Relaxed structures from a DFT study of an ordered monolayer of the alkene C9H10 (Si-H* + R-CH=CH2 → Si-CH2CH2R*, R = benzyl) on Si(111), with one H on each top Si atom

They can include metastable forms, forms that only their symmetry keeps from distorting, and reference structures, such as a clean host or a free molecule. Many lattices were held, and may come from another functional. Learned potentials proposed many of the starting structures, and made any amorphous part.

A slab (18 C, 26 H and 18 Si atoms), relaxed in rev-vdW-DF2 with the first 9 atoms held:
62
Lattice="-5.7655 3.3287 0 -5.7655 -3.3287 0 0 0 36" pbc="T T F"
H -3.844 -2.219 1
H -5.766 1.11 1
H -1.922 1.11 1
Si -3.844 -2.219 2.496
Si -5.766 1.11 2.496
Si -1.922 1.11 2.496
Si -7.687 0 3.28
Si -3.844 0 3.28
Si 0 0 3.28
Si -7.688 -0.006 5.634
Si -3.856 0 5.641
Si -5.759 3.323 5.632
Si -9.603 -1.11 6.444
Si -5.777 -1.125 6.439
Si -1.924 -1.107 6.401
Si -1.899 -1.053 8.741
Si -9.578 -1.084 8.809
Si -5.772 -1.089 8.801
Si -3.813 -2.172 9.532
Si -5.758 1.143 9.534
Si -7.681 -2.202 9.65
H -3.782 -2.151 11.046
C -5.825 0.95 11.428
C -2.14 0.707 11.524
H -1.665 -0.282 11.63
H -3.219 0.473 11.582
H -5.347 -0.021 11.662
H -6.892 0.816 11.694
H -4.135 2.136 12.113
H -5.636 3.014 12.1
C -5.208 2.025 12.319
C -7.51 -1.765 12.743
H -6.425 -1.567 12.742
H -8.004 -0.777 12.713
H -4.574 -2.373 13.493
C -5.442 1.658 13.779
H -3.231 0.617 13.94
H -6.537 1.569 13.922
H -1.706 -0.209 13.951
H -5.081 0.631 13.967
C -2.146 0.797 14.012
C -10.35 0.604 14.53
C -4.913 2.606 14.822
H -7.383 0.085 14.867
H -4.095 -0.78 15.319
C -7.632 -1.988 15.396
C -4.306 -1.823 15.558
C -7.398 -0.641 15.68
C -4.854 2.185 16.159
H -2.073 -0.618 16.271
H -5.056 1.137 16.396
C -1.92 0.444 16.475
C -4.318 -2.236 16.886
C -7.233 -0.206 16.997
C -10.334 -0.248 17.182
H -7.073 0.854 17.201
H -4.119 -1.518 17.686
C -1.772 0.874 17.791
C -7.304 -1.106 18.06
H -10.311 -0.596 18.218
H -1.814 0.147 18.607
H -7.183 -0.757 19.088

A slab (18 C, 26 H and 18 Si atoms), relaxed in rev-vdW-DF2 with the first 9 atoms held:
62
Lattice="-5.7655 3.3287 0 -5.7655 -3.3287 0 0 0 36" pbc="T T F"
H -3.844 -2.219 1
H -5.766 1.11 1
H -1.922 1.11 1
Si -3.844 -2.219 2.496
Si -5.766 1.11 2.496
Si -1.922 1.11 2.496
Si -7.687 0 3.28
Si -3.844 0 3.28
Si 0 0 3.28
Si -7.688 0.008 5.638
Si -3.841 -0.001 5.637
Si -5.764 3.323 5.634
Si -9.604 -1.111 6.431
Si -5.768 -1.116 6.409
Si -1.92 -1.1 6.449
Si -5.806 -1.133 8.754
Si -7.684 2.206 8.817
Si -3.837 2.189 8.788
Si -3.865 -2.23 9.533
Si -5.755 1.087 9.555
Si -1.938 1.078 9.637
H -3.86 -2.184 11.048
C -7.524 -1.821 11.505
H -7.905 -0.781 11.459
C -5.753 0.952 11.455
H -6.434 -1.702 11.642
H -5.151 0.056 11.707
H -6.791 0.693 11.726
H -5.903 3.012 12.101
H -4.275 2.38 12.192
C -5.329 2.11 12.353
H -3.362 0.598 12.719
C -2.311 0.905 12.811
H -1.755 -0.002 13.092
H -8.531 -0.463 13.605
H -4.897 -2.28 13.687
H -6.855 -0.95 13.763
C -5.585 1.68 13.8
C -7.889 -1.325 13.876
H -6.646 1.363 13.865
H -5.012 0.752 13.999
C -5.037 -2.659 14.706
C -5.336 2.652 14.92
H -2.612 -0.405 15.211
C -8.088 -1.601 15.345
H -4.772 -0.72 15.611
C -4.955 -1.779 15.788
H -7.816 0.487 15.831
C -2.553 0.461 15.877
C -7.98 -0.517 16.234
C -5.483 2.196 16.238
H -5.698 1.139 16.418
C -5.128 -2.237 17.09
C -2.686 0.278 17.258
C -5.377 3.067 17.315
C -8.093 -0.696 17.607
H -2.859 -0.727 17.649
H -5.088 -1.535 17.927
C -2.573 1.359 18.128
H -8.005 0.165 18.277
H -5.504 2.691 18.333
H -2.666 1.211 19.207

A slab (18 C, 26 H and 18 Si atoms), relaxed in rev-vdW-DF2 with the first 9 atoms held:
62
Lattice="-5.7655 3.3287 0 -5.7655 -3.3287 0 0 0 36" pbc="T T F"
H -3.844 -2.219 1
H -5.766 1.11 1
H -1.922 1.11 1
Si -3.844 -2.219 2.496
Si -5.766 1.11 2.496
Si -1.922 1.11 2.496
Si -7.687 0 3.28
Si -3.844 0 3.28
Si 0 0 3.28
Si -7.696 -0.012 5.628
Si -3.835 0 5.642
Si -5.757 3.323 5.638
Si -5.77 -1.105 6.407
Si -7.674 2.2 6.417
Si -3.844 2.215 6.463
Si -9.633 -1.074 8.838
Si -1.913 -1.072 8.767
Si -5.792 -1.033 8.751
Si -3.874 -2.149 9.511
Si -7.681 -2.178 9.564
Si -5.775 1.145 9.664
H -3.93 -2.109 11.021
H -0.827 -0.023 11.3
C -1.759 0.561 11.378
H -2.553 -0.207 11.451
C -5.508 0.725 11.544
H -4.423 0.511 11.559
H -5.973 -0.268 11.653
H -8.009 0.019 12.04
H -9.369 -1.022 12.323
C -7.481 -1.974 12.683
C -8.385 -0.751 12.737
H -5.42 2.575 12.723
C -5.861 1.565 12.784
H -6.44 -1.683 12.91
H -6.947 1.717 12.854
H -3.34 -1.527 13.309
H -1.997 0.652 13.486
H -4.264 0.747 13.959
H -5.762 -0.157 14.092
C -8.562 -0.134 14.107
C -5.361 0.87 14.057
C -8.93 1.214 14.22
H -5.994 -3.13 14.659
H -8.075 -1.907 15.255
C -8.365 -0.856 15.292
C -5.648 1.526 15.394
C -3.283 -1.505 15.467
H -3.504 -0.441 15.534
C -5.948 2.884 15.539
C -8.538 -0.261 16.542
H -5.372 -0.321 16.475
C -5.567 0.75 16.561
C -8.872 1.086 16.636
C -0.393 0.114 16.802
H -6.392 -2.152 16.888
H -8.403 -0.86 17.447
H -3.211 -1.761 17.611
C -5.747 1.306 17.826
C -6.052 2.662 17.953
H -5.673 0.67 18.713
H -0.44 -0.221 18.939

A slab (18 C, 28 H and 24 Si atoms), relaxed in rev-vdW-DF2 with the first 12 atoms held:
70
Lattice="-3.8437 6.6574 0 -5.7655 -3.3287 0 0 0 36" pbc="T T F"
H -3.844 -2.219 1
H -5.766 1.11 1
H -1.922 1.11 1
H -3.844 4.438 1
Si -3.844 -2.219 2.496
Si -5.766 1.11 2.496
Si -1.922 1.11 2.496
Si -3.844 4.438 2.496
Si -3.844 0 3.28
Si 0 0 3.28
Si -5.766 3.329 3.28
Si -1.922 3.329 3.28
Si -3.84 0.006 5.643
Si -5.761 3.335 5.643
Si -1.93 3.323 5.632
Si -3.851 6.652 5.632
Si -5.765 -1.112 6.406
Si -7.687 2.217 6.406
Si -1.923 -1.105 6.461
Si -3.845 2.223 6.462
Si -7.703 2.206 8.75
Si -5.781 -1.122 8.75
Si -1.914 -1.102 8.835
Si -3.836 2.227 8.835
Si -5.781 1.095 9.523
Si -7.703 4.423 9.523
Si -1.907 1.124 9.624
Si -3.829 4.453 9.623
H -5.85 1.033 11.029
H -7.771 4.361 11.029
C -1.791 1.245 11.534
C -3.712 4.573 11.532
H -0.736 1.081 11.827
H -2.01 2.295 11.807
H -2.656 4.411 11.825
H -3.932 5.623 11.806
H -3.746 0.353 11.931
H -5.667 3.682 11.933
H -2.389 -0.753 12.102
H -4.309 2.575 12.102
C -2.706 0.285 12.306
C -4.626 3.613 12.305
H -4.099 -1.748 13.087
H -6.021 1.583 13.092
C -2.685 0.551 13.811
C -4.602 3.881 13.81
H -3.093 1.562 14.002
H -5.008 4.893 14
H -3.549 3.927 14.15
C -4.106 -1.55 14.163
H -1.633 0.599 14.153
C -6.027 1.782 14.168
H -7.175 0.005 14.597
H -9.095 3.327 14.586
C -3.437 -0.434 14.68
C -5.355 2.899 14.681
C -4.777 -2.44 15.008
C -6.699 0.896 15.016
C -3.462 -0.231 16.069
C -5.378 3.104 16.069
C -4.811 -2.216 16.383
C -6.73 1.123 16.39
H -2.951 0.642 16.489
H -4.864 3.977 16.486
C -4.149 -1.103 16.911
C -6.064 2.235 16.915
H -5.334 -2.913 17.042
H -7.254 0.428 17.051
H -4.166 -0.916 17.987
H -6.08 2.426 17.991

A slab (18 C, 28 H and 24 Si atoms), relaxed in rev-vdW-DF2 with the first 12 atoms held:
70
Lattice="7.6873 0 0 3.8437 6.6574 0 0 0 36" pbc="T T F"
H 1.922 1.11 1
H 5.766 1.11 1
H 3.844 4.438 1
H 7.687 4.438 1
Si 1.922 1.11 2.496
Si 5.766 1.11 2.496
Si 3.844 4.438 2.496
Si 7.687 4.438 2.496
Si 0 0 3.28
Si 3.844 0 3.28
Si 1.922 3.329 3.28
Si 5.766 3.329 3.28
Si 3.849 0.007 5.642
Si 1.927 3.335 5.642
Si 5.76 3.323 5.631
Si 11.525 6.651 5.631
Si 7.688 2.216 6.399
Si 5.766 5.545 6.398
Si 3.843 2.223 6.457
Si 9.608 5.552 6.457
Si 7.672 2.206 8.741
Si 5.752 5.535 8.74
Si 3.854 2.225 8.83
Si 9.619 5.553 8.829
Si 1.905 1.093 9.51
Si 7.671 4.421 9.511
Si 5.781 1.122 9.613
Si 3.861 4.451 9.612
H 1.832 1.028 11.015
H 7.598 4.357 11.016
C 5.893 1.243 11.522
C 3.975 4.573 11.521
H 6.948 1.081 11.819
H 5.67 2.292 11.795
H 5.029 4.411 11.818
H 3.752 5.622 11.794
H 3.94 0.345 11.904
H 9.708 3.675 11.902
H 3.38 2.573 12.078
H 9.142 5.9 12.078
C 4.977 0.278 12.285
C 3.058 3.609 12.284
H 1.651 1.584 13.025
H 7.414 4.907 13.033
C 4.987 0.534 13.792
C 3.065 3.866 13.791
H 4.57 1.54 13.988
H 10.334 4.871 13.986
H 6.036 0.586 14.141
C 1.645 1.759 14.104
H 4.114 3.919 14.142
C 7.408 5.085 14.112
H 6.265 3.298 14.505
H 4.347 6.626 14.492
C 2.314 2.865 14.642
C 8.079 6.193 14.646
C 0.977 0.851 14.931
C 6.74 4.181 14.942
C 2.288 3.04 16.035
C 8.055 6.371 16.038
C 0.943 1.047 16.31
C 6.708 4.381 16.32
H 4.724 0.579 16.472
H 2.799 3.905 16.472
C 1.604 2.15 16.86
C 7.371 5.484 16.866
H 0.424 0.334 16.955
H 6.188 3.671 16.968
H 1.587 2.316 17.94
H 7.355 5.654 17.946

A slab (18 C, 28 H and 24 Si atoms), relaxed in rev-vdW-DF2 with the first 12 atoms held:
70
Lattice="-3.8437 6.6574 0 -5.7655 -3.3287 0 0 0 36" pbc="T T F"
H -3.844 -2.219 1
H -5.766 1.11 1
H -1.922 1.11 1
H -3.844 4.438 1
Si -3.844 -2.219 2.496
Si -5.766 1.11 2.496
Si -1.922 1.11 2.496
Si -3.844 4.438 2.496
Si -3.844 0 3.28
Si 0 0 3.28
Si -5.766 3.329 3.28
Si -1.922 3.329 3.28
Si -3.838 0.003 5.642
Si -5.76 3.332 5.642
Si -1.931 3.326 5.634
Si -3.85 6.652 5.634
Si -5.766 -1.109 6.407
Si -7.685 2.221 6.41
Si -1.921 -1.109 6.46
Si -3.843 2.219 6.461
Si -5.784 -1.12 8.752
Si -1.925 -1.099 8.833
Si -7.705 2.208 8.755
Si -3.844 2.23 8.834
Si -5.785 1.096 9.535
Si -7.709 4.425 9.534
Si -1.914 1.124 9.614
Si -3.838 4.455 9.614
H -5.849 1.049 11.045
H -7.771 4.378 11.044
C -1.712 1.169 11.512
C -3.634 4.498 11.514
H -0.817 0.556 11.733
H -2.74 3.883 11.732
H -1.433 2.198 11.813
H -3.354 5.525 11.816
H -3.261 -0.293 11.958
H -5.187 3.039 11.962
H -3.743 1.368 12.274
H -5.663 4.701 12.282
C -2.892 0.669 12.355
C -4.815 4 12.357
H -4.215 -1.61 13.48
H -6.147 1.723 13.493
H -1.603 -0.174 13.846
C -2.474 0.509 13.82
H -3.527 3.151 13.844
C -4.395 3.839 13.822
H -2.095 1.477 14.194
H -4.009 4.805 14.193
C -4.31 -1.128 14.459
C -6.236 2.209 14.471
C -3.517 -0.016 14.776
C -5.437 3.32 14.782
H -5.78 -2.547 15.144
H -7.703 0.795 15.167
C -5.199 -1.658 15.395
C -7.12 1.685 15.413
C -3.651 0.556 16.049
C -5.563 3.895 16.054
H -3.046 1.432 16.308
H -4.95 4.768 16.305
C -5.325 -1.077 16.658
C -7.238 2.268 16.676
C -4.548 0.035 16.983
C -6.456 3.379 16.995
H -6.021 -1.497 17.389
H -7.934 1.85 17.408
H -4.65 0.51 17.962
H -6.549 3.856 17.973

A slab (18 C, 30 H and 30 Si atoms), relaxed in rev-vdW-DF2 with the first 15 atoms held:
78
Lattice="-7.6874 6.6574 0 -5.7655 -3.3287 0 0 0 36" pbc="T T F"
H -3.844 -2.219 1
H -9.609 1.11 1
H -5.766 1.11 1
H -1.922 1.11 1
H -7.687 4.438 1
Si -3.844 -2.219 2.496
Si -9.609 1.11 2.496
Si -5.766 1.11 2.496
Si -1.922 1.11 2.496
Si -7.687 4.438 2.496
Si -7.687 0 3.28
Si -3.844 0 3.28
Si 0 0 3.28
Si -9.609 3.329 3.28
Si -5.766 3.329 3.28
Si -7.683 0 5.631
Si -3.847 -0.008 5.636
Si -0.007 0.002 5.644
Si -9.608 3.326 5.636
Si -5.769 3.332 5.637
Si -5.769 -1.107 6.447
Si -11.531 2.225 6.43
Si -7.686 2.214 6.433
Si -3.84 2.217 6.402
Si -9.614 5.54 6.438
Si -3.844 2.207 8.746
Si -5.764 -1.099 8.812
Si -11.527 2.235 8.789
Si -7.673 2.203 8.793
Si -9.628 5.526 8.8
Si -9.61 1.092 9.53
Si -1.929 1.094 9.541
Si -7.678 4.431 9.533
Si -3.862 -2.219 9.624
Si -5.741 1.131 9.599
H -9.632 1.05 11.04
H -7.649 4.426 11.039
H -1.983 1.053 11.051
C -3.992 -2.177 11.534
C -5.6 1.281 11.5
H -4.279 -1.147 11.816
H -4.565 0.995 11.775
H -5.682 2.354 11.76
H -12.543 3.844 11.808
H -6.642 -0.587 11.91
H -10.004 3.131 11.953
H -9.638 4.844 12.139
H -7.632 0.849 12.152
C -6.611 0.448 12.296
C -10.421 4.087 12.323
H -5.944 5.145 12.447
H -7.305 3.309 13.359
C -6.163 5.131 13.518
C -6.29 0.385 13.798
C -10.649 4.002 13.835
H -5.265 -0.008 13.925
C -6.926 4.081 14.036
H -3.449 -1.719 14.174
H -6.282 1.405 14.217
C -11.454 2.826 14.347
H -9.667 3.997 14.342
C -7.269 -0.486 14.541
H -5.966 -2.211 14.581
H -8.817 1.026 14.649
C -6.95 -1.815 14.851
C -8.539 -0.005 14.893
C -7.208 4.018 15.401
C -2.098 0.69 15.513
C -3.693 2.504 15.55
C -11.747 2.75 15.72
H -1.815 -0.336 15.759
H -4.674 2.901 15.817
H -7.793 3.189 15.81
C -3.356 1.184 15.864
C -6.726 5.023 16.245
H -4.074 0.545 16.385
H -11.388 3.542 16.385
H -6.935 4.986 17.317

A slab (18 C, 30 H and 30 Si atoms), relaxed in rev-vdW-DF2 with the first 15 atoms held:
78
Lattice="-7.6874 6.6574 0 -5.7655 -3.3287 0 0 0 36" pbc="T T F"
H -3.844 -2.219 1
H -9.609 1.11 1
H -5.766 1.11 1
H -1.922 1.11 1
H -7.687 4.438 1
Si -3.844 -2.219 2.496
Si -9.609 1.11 2.496
Si -5.766 1.11 2.496
Si -1.922 1.11 2.496
Si -7.687 4.438 2.496
Si -7.687 0 3.28
Si -3.844 0 3.28
Si 0 0 3.28
Si -9.609 3.329 3.28
Si -5.766 3.329 3.28
Si -7.697 0 5.63
Si -3.835 -0.005 5.637
Si -9.614 3.337 5.638
Si -5.765 3.325 5.639
Si -7.693 6.647 5.638
Si -5.768 -1.109 6.392
Si -11.528 2.218 6.431
Si -7.696 2.22 6.417
Si -3.843 2.21 6.438
Si -9.607 5.547 6.471
Si -5.787 -1.111 8.731
Si -1.913 -1.103 8.85
Si -11.535 2.22 8.788
Si -7.703 2.237 8.768
Si -3.836 2.203 8.801
Si -3.878 -2.206 9.542
Si -9.609 1.099 9.549
Si -5.789 1.104 9.517
Si -1.903 1.126 9.61
Si -7.661 4.437 9.61
H -4 -2.2 11.046
H -5.839 1.077 11.026
H -9.599 1.06 11.061
H -9.552 3.365 11.4
C -1.729 1.246 11.514
C -7.564 4.274 11.512
H -7.077 -1.082 11.742
H -6.839 3.461 11.715
H -0.947 0.522 11.817
H -7.133 5.182 11.974
H -3.49 0.069 12.058
H -3.738 1.818 12.07
C -8.936 3.938 12.118
C -3.009 1.029 12.33
H -9.49 4.877 12.291
H -8.35 2.159 13.178
H -5.456 1.272 13.308
C -8.852 3.117 13.408
C -2.722 1.055 13.834
H -3.237 -1.792 13.884
H -8.018 -1.301 14.084
H -1.944 0.302 14.064
C -10.186 2.836 14.062
H -8.194 3.645 14.122
C -11.132 3.857 14.247
C -5.233 0.983 14.339
H -9.781 0.737 14.402
C -10.494 1.557 14.548
C -3.903 0.827 14.754
H -7.319 0.923 14.895
C -12.337 3.615 14.909
H -5.359 -2.222 15.048
C -6.29 0.78 15.233
C -5.925 4.639 15.225
C -6.851 5.669 15.408
H -6.131 3.635 15.606
H -7.788 5.477 15.939
C -3.667 0.453 16.087
H -2.634 0.314 16.424
C -6.039 0.409 16.554
C -4.718 0.244 16.978
H -6.868 0.248 17.246
H -4.506 -0.058 18.007

A slab (18 C, 30 H and 30 Si atoms), relaxed in rev-vdW-DF2 with the first 15 atoms held:
78
Lattice="-7.6874 6.6574 0 -5.7655 -3.3287 0 0 0 36" pbc="T T F"
H -3.844 -2.219 1
H -9.609 1.11 1
H -5.766 1.11 1
H -1.922 1.11 1
H -7.687 4.438 1
Si -3.844 -2.219 2.496
Si -9.609 1.11 2.496
Si -5.766 1.11 2.496
Si -1.922 1.11 2.496
Si -7.687 4.438 2.496
Si -7.687 0 3.28
Si -3.844 0 3.28
Si 0 0 3.28
Si -9.609 3.329 3.28
Si -5.766 3.329 3.28
Si -7.685 -0.005 5.638
Si -3.851 0.002 5.633
Si -13.444 3.325 5.639
Si -9.614 3.321 5.636
Si -5.769 3.339 5.637
Si -5.763 -1.117 6.44
Si -1.923 -1.109 6.399
Si -7.684 2.217 6.42
Si -3.852 2.224 6.422
Si -11.527 2.22 6.47
Si -1.939 -1.116 8.741
Si -5.756 -1.126 8.804
Si -11.519 2.227 8.849
Si -7.697 2.212 8.772
Si -3.862 2.239 8.775
Si -5.771 1.103 9.544
Si -1.946 1.103 9.512
Si -7.711 4.438 9.531
Si -3.824 -2.202 9.621
Si -9.585 1.108 9.62
H -2.01 1.084 11.018
H -7.816 4.42 11.035
H -5.772 1.083 11.057
C -3.677 -2.094 11.53
C -9.435 1.068 11.529
H -3.245 -1.105 11.779
H -8.674 0.303 11.78
H -10.608 3.818 11.843
H -9.016 2.034 11.873
H -5.441 3.169 11.86
H -13.195 3.449 11.949
H -5.709 4.902 12.021
H -5.669 -1.455 12.063
C -4.989 -2.294 12.298
C -4.988 4.098 12.252
H -1.692 1.122 13.078
H -7.437 4.746 13.256
C -4.771 -2.376 13.81
C -4.823 3.97 13.77
H -4.044 3.219 13.991
H -11.768 3.444 14.028
H -4.236 -1.467 14.145
C -1.544 0.885 14.134
C -7.346 4.1 14.133
H -10.186 1.595 14.164
H -3.667 0.789 14.517
C -6.089 3.608 14.518
H -9.454 4.224 14.557
C -6.014 -2.557 14.655
C -2.666 0.692 14.948
C -8.496 3.797 14.864
C -6.027 2.784 15.652
C -5.876 -2.866 16.018
H -5.057 2.389 15.971
C -8.417 2.977 15.99
C -2.512 0.377 16.298
C -7.176 2.467 16.38
H -12.558 3.683 16.44
H -9.316 2.734 16.562
C -1.224 0.265 16.831
H -3.389 0.215 16.931
H -7.101 1.818 17.255
H -1.089 0.008 17.884
